At the rVV10 level, PtMoS2Te2 in P3m1 (remark: without LO-TO splitting) shows a highest Γ-point phonon frequency of 265 cm⁻¹. At the DFT-PBEsol level, InSc2N in P6_3/mmc shows a D(E) averaged from about 0.2 eV below to about 0.2 eV above EF of 0.542 states/eV per atom, an isotropic shear modulus μ (Hill approximation) of 74.28 GPa, a VRH Young's modulus of 181.5 GPa, a single-crystal elastic constant C11 of 220.2 GPa, a single-crystal elastic constant C12 of 62.95 GPa and a single-crystal elastic constant C13 of 49.24 GPa. According to PBEsol on HSE06 bands + spin-orbit coupling, B2NP in P-4m2 (+1.5% (110) biaxial strain) (remark: doubtful: the k-mesh, or the interpolation on it, may be too coarse) has a one-third of the trace of the electron mobility tensor at room temperature of 226.0 cm² V⁻¹ s⁻¹, a 300 K electron mobility averaged within the strain plane of 306.1 cm² V⁻¹ s⁻¹, an electron mobility μ⊥ (perpendicular to the strained plane, T = 300 K) of 65.78 cm² V⁻¹ s⁻¹, a one-third of the trace of the hole mobility tensor at room temperature of 305.6 cm² V⁻¹ s⁻¹, a mean mobility of holes parallel to the strained plane at room temperature of 326.1 cm² V⁻¹ s⁻¹ and an out-of-plane hole mobility at room temperature (normal to the strain plane) of 264.8 cm² V⁻¹ s⁻¹. According to r2SCAN+D3(BJ), ordered Ta0.5Nb0.5BiO5 in Amm2 has a volume per atom of 17.9 Å³ per atom. At the DFT-HSE06 level, NaO2Cl in C2/c (+1% uniaxial strain along [001]) shows a calculated electronic band gap of 4.29 eV. According to DFT-r2SCAN, BeTe in F-43m (uniaxial strain ε = +1% along [001]) has a strain energy Es of 0.563 meV/atom and a σ (uniaxial, tension positive) of 0.809 GPa. At the rVV10 level, Zr3Se4Te2 in P3m1 shows a bulk modulus of 32 GPa. According to LDA+U, ordered Cd0.5Hg0.5Se in Cm has a calculated electronic band gap of 0.00 eV. At the DFT-HSE06 level, GaLaCa2N in P4/mmm shows a volume per atom of 24.1 Å³ per atom. At the DFT-HSE06 level, SnFr2Cl4 in I4/mmm (remark: without LO-TO splitting) shows a highest Γ-point phonon frequency of 183 cm⁻¹. According to HISS, Al7P3As4 in R3m (on the lattice of Ga7P3As4) has a calculated electronic band gap of 2.22 eV. According to DFT-PBEsol, Ga2Al3N5 in R3m has a hole conductivity effective mass (directional harmonic mean) of 0.566 mₑ, an isotropic shear modulus μ (Hill approximation) of 113.4 GPa, a VRH Young's modulus of 285.4 GPa, a single-crystal elastic constant C11 of 386.6 GPa and a single-crystal elastic constant C12 of 120.2 GPa.